Computed values

## Zr2Zn3Al3 [Pmmm]
GGA-PBEsol results
remark: without LO-TO splitting
maximum zone-center phonon frequency (no LO-TO splitting): 335 1/cm

## L12 triuranium silicide
GGA-PBEsol results
D(E) averaged from about 0.2 eV below to about 0.2 eV above EF: 2.029 states/eV per atom
mean Fermi velocity ⟨vF⟩: 1.733 10⁵ m/s

## fcc argon, pressure: 4 GPa
B1WC results
computed VBM–CBM gap: 10.65 eV
experiment: Ar (solid, Fm-3m) at ambient pressure: band gap = 14.16 eV

## selenium(IV) oxide [P42/mbc], [100] axis strained uniaxially by -1.2%
vdW-DF3-opt1 results
computed Eg (direct): 3.780 eV